Computed values

Q: What does DFT-PBEsol give for randomly placed Ta vacancies in Ta2N (P-3m1) (6.1 per 100 lattice sites, or 9% of the Ta sites)?
A: The root-mean-square displacement of the atoms from their lattice sites is 0.07 Å and the largest principal strain against the perfect crystal at equal volume (in any cell, uncertain by up to 2 points) is 0.9 %.